Computed values

Formula; Case; Method; Remark; Quadrupole coupling C_Q of ¹⁷O [MHz]
InGaZnO4 (amorphous, quench rate = 3 K/ps); "O atom (bonded to 1 In, 1 Ga and 2 Zn; 3.50 Å from the defect) at interstitial H (charge +1; as a hydroxyl; nearest metals Zn at 2.4 Å, Zn at 2.5 Å, In at 2.6 Å, In at 2.8 Å and Ga at 3.3 Å)"; LAK on r2SCAN geometries; "such values missed their lab check; a learned potential made the glass"; 2.54